Simulation summary

## Mo(110) (clean) vs. a-SiO₂ (4.1 OH nm⁻²), initial uptake of pentakis(dimethylamido)tantalum with no inhibitor, at 10 Pa precursor
transition-state theory on r2SCAN+rVV10 (no better than guessing on published processes) results
remark: this method missed its lab check on sticking probabilities; first steps on ideal surfaces, not a film's selectivity; one patch of a glass that a learned potential made; the slab has a lower form; this approach missed its lab check on selectivity; uptake on Mo(110) may be too high
log10 of the uptake rate ratio of Mo(110) to SiO₂ at 150 °C: 0.0
log10 of the uptake rate ratio of Mo(110) to SiO₂ at 250 °C: 0.0
log10 of the uptake rate ratio of Mo(110) to SiO₂ at 350 °C: 0.0